ordered Ba0.5Sr0.5TiO3 (space group No. 99); PBE+U (remark: doubtful); hole conductivity effective mass (directional harmonic mean) 1.248 m₀
Fe1 Mn1 Pb4 (space group No. 97); r²SCAN; near-Fermi-level density of states (DOS, window half-width ≈ 0.2 eV) 0.505 states/eV per atom; spin polarization near E_F -23.10 %; largest local magnetic moment (spin contribution) 3.745 μB
SnPI (space group P3m1); PBE+D3(BJ); theoretical band gap E_g 0.00 eV
Nb1 Se2 Te2 Ti1 (space group No. 6); MACE-MPA-0 (machine-learned potential); lowest optical-branch frequency at the BZ center (negative for an imaginary mode) 74.56 cm^-1
ordered Rb0.6Na0.4Br (space group No. 139), P = 2 GPa; PBE+D3(BJ) (remark: doubtful: the cell isn't fully relaxed); CBM effective mass 0.35 m₀
h-BN (space group No. 194), -2.4% strain along the [1-100] axis, no transverse cell relaxation; SCAN (remark: doubtful); hole conductivity effective mass (directional harmonic mean) 1.003 m₀
Co1 Cr2 O4 (space group No. 216), biaxial ε_∥ = -0.75%, (111) plane; PET-OMat-S (machine-learned potential); strain-induced change in total energy 1.244 meV/atom; average in-plane normal stress (+ tensile, − compressive) -2.458 GPa
C5 Ta4 V1 (space group No. 166), biaxial ε_∥ = -1%, (0001) plane; PBE; cell length a 3.105 Å; unit-cell parameter c 38.39 Å; D_calc 12.97 g/cm3; mean NN distance 2.192 Å; minimum first-shell distance around V 2.138 Å; longest center-to-vertex distance in the V coordination polyhedron 2.138 Å
1T-TiSe2 (space group P-3m1); LDA; near-Fermi-level density of states (DOS, window half-width ≈ 0.2 eV) 0.329 states/eV per atom; mean magnitude of the group velocity on the Fermi surface 4.248 10⁵ m/s
ordered YGaAl0.5In0.5N3 (space group No. 1); HSE06@PBE; theoretical band gap E_g 3.21 eV
ordered Mg0.5Zn0.5O (space group No. 156), uniaxial strain ∥ [0001]: -0.8%; PBE+D3; CBM effective mass 0.26 m₀
W3MoRu2 (space group Amm2); LDA (VWN); near-Fermi-level density of states (DOS, window half-width ≈ 0.2 eV) 0.824 states/eV per atom